Formula  Case  Functional  Remark  ΔE_ads for the molecularly adsorbed state (negative = stable) [eV]
bare (100) face of TiN  MoO2Br2 adsorbed on a full inhibitor layer of bis(dimethylamino)dimethylsilane (bound by SiMe2(NMe2)2 → SiC4H12N* + C2H6N*; 1.1 per nm²), 1.78 nm² cell  r2SCAN+rVV10  not checked against measurements  -4.10
Mo(110) (clean surface)  C6H6 adsorbed, 1.12 nm² cell  rev-vdW-DF2//r2SCAN+rVV10  this method missed its lab check on desorption  -2.51
amorphous Al2O3 film surface with an areal OH density of 7.2/nm²  tetrakis(dimethylamido)hafnium adsorbed on a full inhibitor layer of acetylacetone (enol) (bound by Hacac + OH* → C5H7O2* + H2O; 3.6 per nm²), 1.11 nm² cell  rev-vdW-DF2//r2SCAN+rVV10  not checked against measurements; includes a rearrangement of the surface; one patch of a glass that a learned potential made; the slab has a lower form  -0.57
Ru(0001) (clean surface)  HfI4 adsorbed on a full inhibitor layer of butylphosphonic acid (bound by BuPO3H2 → PC4H10O3* + ½ H2; 5.7 per nm²), 1.57 nm² cell  optB88-vdW//r2SCAN+rVV10  not checked against measurements; the reference layer relaxed to a lower form  -0.71